GGA-PBEsol predicts that interstitial Zn in cubic InAs in F-43m (net charge +2 e) (remark: the host's gap nearly or wholly closes in this functional) has a Zn–As stretching force constant for the 4 nearest As neighbors of 1.5 eV/Å² and a Zn–In stretching force constant for the 6 nearest In neighbors of 1.2 eV/Å².